Simulation summary

Task: estimate the DFT-PBEsol result for the rock-salt HfN (001) surface (6.8 Å slab).
Answer: density of electronic states g(E) within roughly 0.2 eV on either side of the Fermi level 0.278 states/eV per atom